According to BEEF-vdW on rev-vdW-DF2 geometries, an ordered monolayer of the phosphonic acid C6H7O3P (R-PO(OH)2 → RPO3H* + H*, R = phenyl, H* on a surface anion) on bare MgO(100) (3.25 molecules per nm², 2 per cell) (remark: not checked against measurements) has a ΔE$_{rxn}$ per molecule (vs uncoated surface + gas, negative if favourable) of -2.23 eV.
According to BEEF-vdW on rev-vdW-DF2 geometries, an ordered monolayer of the phosphonic acid C7H9O3P (R-PO(OH)2 → RPO3H* + ½ H2, R = benzyl) on pristine (100) face of TiN (Γ = 3.2 molecules nm⁻², 2/cell) (remark: not checked against measurements) has a ΔE$_{rxn}$ per molecule (vs uncoated surface + gas, negative if favourable) of -2.98 eV and a φ (uncoated substrate) of 3.15 eV.
According to r2SCAN+rVV10 on rev-vdW-DF2 geometries, an ordered monolayer of the carboxylic acid C7H6O2 (R-COOH → RCOO* + ½ H2, R = phenyl) on clean Al(111) (Γ = 4.15 molecules nm⁻², 2/cell) (remark: not checked against measurements; a thicker slab binds a little more weakly) has a ΔE$_{rxn}$ per molecule (vs uncoated surface + gas, negative if favourable) of -2.16 eV.
According to r2SCAN+rVV10 on rev-vdW-DF2 geometries, an ordered monolayer of the thiol C10H5F17S (R-SH → RS* + ½ H2, R = 1H,1H,2H,2H-perfluorodecyl) on clean Cu(110) (Γ = 2.79 molecules nm⁻², 1/cell) (remark: not checked against measurements; without the metal adatoms that real thiolates bind; a thicker slab binds a little more weakly) has a ΔE$_{rxn}$ per molecule (vs uncoated surface + gas, negative if favourable) of -2.65 eV.
At the BEEF-vdW on rev-vdW-DF2 geometries level, an ordered monolayer of the sulfonic acid C8H18O3S (R-SO3H → RSO3* + H*, R = octyl, H* on a surface anion) on bare tetragonal SrTiO3(001), SrO-ended (Γ = 4.95 molecules nm⁻², 3/cell) (remark: not checked against measurements) shows a ΔE$_{rxn}$ per molecule (vs uncoated surface + gas, negative if favourable) of -2.66 eV.
According to optB88-vdW on rev-vdW-DF2 geometries, an ordered monolayer of C6H6O (R-OH → RO* + H*, R = phenyl, H* on a surface anion) on clean TiO$_2$ anatase (101) (Γ = 3.45 molecules nm⁻², 2/cell) (remark: not checked against measurements) has a ΔE$_{rxn}$ per molecule (vs uncoated surface + gas, negative if favourable) of -1.48 eV.
At the BEEF-vdW on rev-vdW-DF2 geometries level, an ordered monolayer of the alkene C8H7F9 (Si-H* + R-CH=CH2 → Si-CH2CH2R*, R = 1H,1H,2H,2H-perfluorohexyl) on H/Si(111) (1 ML, on-top sites) (Γ = 2.23 molecules nm⁻², 2/cell) (remark: not checked against measurements) shows a ΔE$_{rxn}$ per molecule (vs uncoated surface + gas, negative if favourable) of -1.70 eV.
According to optB88-vdW on rev-vdW-DF2 geometries, an ordered monolayer of the carboxylic acid C11H5F17O2 (R-COOH → RCOO* + H*, R = 1H,1H,2H,2H-perfluorodecyl, H* on a surface anion) on pristine (10$\bar{1}$0) face of GaN (Γ = 3.04 molecules nm⁻², 1/cell) (remark: not checked against measurements) has a ΔE$_{rxn}$ per molecule (vs uncoated surface + gas, negative if favourable) of -4.82 eV.
According to optB88-vdW on rev-vdW-DF2 geometries, an ordered monolayer of the phosphonic acid C4H11O3P (R-PO(OH)2 → RPO3H* + H*, R = butyl, H* on a surface anion) on pristine (10$\bar{1}$0) face of AlN (Γ = 2.59 molecules nm⁻², 2/cell) (remark: not checked against measurements; protons moved, so the layer isn't quite the equation's product) has a ΔE$_{rxn}$ per molecule (vs uncoated surface + gas, negative if favourable) of -7.04 eV.
According to rev-vdW-DF2, an ordered monolayer of the carboxylic acid C13H10O2 (R-COOH → RCOO* + H*, R = biphenyl-4-yl, H* on a surface anion) on uncovered (10$\bar{1}$0) surface of hexagonal wurtzite-type ZnO (Γ = 2.39 molecules nm⁻², 2/cell) (remark: not checked against measurements) has a ΔE$_{rxn}$ per molecule (vs uncoated surface + gas, negative if favourable) of -2.90 eV and a monolayer formation energy per unit area from the uncoated surface and the gas (negative if favourable) of -6.9 eV/nm².
At the BEEF-vdW on rev-vdW-DF2 geometries level, an ordered monolayer of the carboxylic acid C13H23F3O2 (R-COOH → RCOO* + ½ H2, R = 12,12,12-trifluorododecyl) on clean Au(111) (Γ = 4.58 molecules nm⁻², 1/cell) (remark: not checked against measurements; without the herringbone reconstruction) shows a ΔE$_{rxn}$ per molecule (vs uncoated surface + gas, negative if favourable) of -0.32 eV and a φ (uncoated substrate) of 5.34 eV.
At the BEEF-vdW on rev-vdW-DF2 geometries level, an ordered monolayer of the carboxylic acid C7H5F9O2 (R-COOH → RCOO* + H*, R = 1H,1H,2H,2H-perfluorohexyl, H* on a surface anion) on bare m-HfO$_2$(001) surface (Γ = 1.9 molecules nm⁻², 1/cell) (remark: not checked against measurements; the surface may rebuild to a lower form; includes a rearrangement of the surface) shows a ΔE$_{rxn}$ per molecule (vs uncoated surface + gas, negative if favourable) of -2.82 eV.
At the r2SCAN+rVV10 on rev-vdW-DF2 geometries level, an ordered monolayer of the phosphonic acid C12H27O3P (R-PO(OH)2 → RPO3H* + ½ H2, R = dodecyl) on clean Ni(111) (Γ = 3.21 molecules nm⁻², 1/cell) (remark: not checked against measurements) shows a ΔE$_{rxn}$ per molecule (vs uncoated surface + gas, negative if favourable) of -2.75 eV and a φ (uncoated substrate) of 5.01 eV.
According to r2SCAN+rVV10 on rev-vdW-DF2 geometries, an ordered monolayer of the carboxylic acid C19H38O2 (R-COOH → RCOO* + ½ H2, R = octadecyl) on bare CoSi2(111), ending in a Si-Co-Si trilayer (Γ = 5.47 molecules nm⁻², 2/cell) (remark: not checked against measurements) has a ΔE$_{rxn}$ per molecule (vs uncoated surface + gas, negative if favourable) of -1.64 eV and a φ (uncoated substrate) of 5.33 eV.
At the r2SCAN+rVV10 on rev-vdW-DF2 geometries level, an ordered monolayer of the phosphonic acid C4H11O3P (R-PO(OH)2 → RPO3* + H2, R = butyl) on clean Ag(111) (Γ = 4.63 molecules nm⁻², 1/cell) (remark: not checked against measurements) shows a ΔE$_{rxn}$ per molecule (vs uncoated surface + gas, negative if favourable) of -0.19 eV and a φ (uncoated substrate) of 4.53 eV.
According to optB88-vdW on rev-vdW-DF2 geometries, an ordered monolayer of the carboxylic acid C13H26O2 (R-COOH → RCOO* + ½ H2, R = dodecyl) on clean Ti(0001) (Γ = 3.85 molecules nm⁻², 2/cell) (remark: not checked against measurements; r2SCAN+rVV10's magnetism here may be an artefact; a carboxylate has bent over, and binds through its carbon too; without spin, though the layer may be magnetic) has a ΔE$_{rxn}$ per molecule (vs uncoated surface + gas, negative if favourable) of -6.35 eV.
According to rev-vdW-DF2, an ordered monolayer of the sulfonic acid C6H6O3S (R-SO3H → RSO3* + H*, R = phenyl, H* on a surface anion) on adsorbate-free rutile-type SnO$_2$(110) (Γ = 3.11 molecules nm⁻², 2/cell) (remark: not checked against measurements; sensitive to the slab's thickness) has a ΔE$_{rxn}$ per molecule (vs uncoated surface + gas, negative if favourable) of -2.87 eV and a monolayer formation energy per unit area from the uncoated surface and the gas (negative if favourable) of -8.9 eV/nm².
At the rev-vdW-DF2 level, an ordered monolayer of the sulfonic acid C18H38O3S (R-SO3H → RSO3* + H*, R = octadecyl, H* on a surface anion) on bare rutile GeO2(110) (3.74 molecules per nm², 2 per cell) (remark: not checked against measurements; sensitive to the slab's thickness) shows a ΔE$_{rxn}$ per molecule (vs uncoated surface + gas, negative if favourable) of -3.35 eV and a monolayer formation energy per unit area from the uncoated surface and the gas (negative if favourable) of -12.5 eV/nm².
According to r2SCAN+rVV10 on rev-vdW-DF2 geometries, an ordered monolayer of the phosphonic acid C11H26NO3P (R-PO(OH)2 → RPO3H* + ½ H2, R = 11-aminoundecyl) on clean W(110) (Γ = 3.54 molecules nm⁻², 1/cell) (remark: not checked against measurements) has a ΔE$_{rxn}$ per molecule (vs uncoated surface + gas, negative if favourable) of -3.83 eV and a φ (uncoated substrate) of 5.02 eV.
At the r2SCAN+rVV10 on rev-vdW-DF2 geometries level, an ordered monolayer of the aminosilane C14H16F17NSi (O-H* + R-SiMe2(NMe2) → O-SiMe2R* + HNMe2, R = 1H,1H,2H,2H-perfluorodecyl) on 4H-SiC(0001):OH, with a 1:1 ratio of OH to top-layer Si atoms (Γ = 2.04 molecules nm⁻², 1/cell) (remark: not checked against measurements; on the hexagonally stacked one of this polytype's two terraces; the reference surface relaxed to a lower form) shows a ΔE$_{rxn}$ per molecule (vs uncoated surface + gas, negative if favourable) of -1.13 eV.
According to rev-vdW-DF2, an ordered monolayer of the phosphonic acid C4H11O3P (R-PO(OH)2 → RPO3H* + ½ H2, R = butyl) on bare Re(0001) (5.08 molecules per nm², 1 per cell) (remark: not checked against measurements) has a ΔE$_{rxn}$ per molecule (vs uncoated surface + gas, negative if favourable) of -2.59 eV, a monolayer formation energy per unit area from the uncoated surface and the gas (negative if favourable) of -13.2 eV/nm² and a φ (uncoated substrate) of 5.26 eV.
According to BEEF-vdW on rev-vdW-DF2 geometries, an ordered monolayer of the phosphonic acid C6H7O3P (R-PO(OH)2 → RPO3H* + ½ H2, R = phenyl) on clean Nb(110) (Γ = 3.72 molecules nm⁻², 2/cell) (remark: not checked against measurements; a ring has leant over, and binds through its carbons; a proton has passed between the heads, so the equation gives their average form) has a ΔE$_{rxn}$ per molecule (vs uncoated surface + gas, negative if favourable) of -2.77 eV.
At the rev-vdW-DF2 level, an ordered monolayer of the phosphonic acid C8H19O3P (R-PO(OH)2 → RPO3H* + ½ H2, R = octyl) on clean Rh(111) (Γ = 4.6 molecules nm⁻², 2/cell) (remark: not checked against measurements) shows a ΔE$_{rxn}$ per molecule (vs uncoated surface + gas, negative if favourable) of -2.06 eV, a monolayer formation energy per unit area from the uncoated surface and the gas (negative if favourable) of -9.5 eV/nm² and a φ (uncoated substrate) of 5.46 eV.
According to optB88-vdW on rev-vdW-DF2 geometries, an ordered monolayer of the phosphonic acid C11H23O3P (R-PO(OH)2 → RPO3H* + ½ H2, R = undec-10-enyl) on pristine (110) face of RuAl (Γ = 3.99 molecules nm⁻², 1/cell) (remark: not checked against measurements; r2SCAN+rVV10's magnetism here may be an artefact) has a ΔE$_{rxn}$ per molecule (vs uncoated surface + gas, negative if favourable) of -3.22 eV.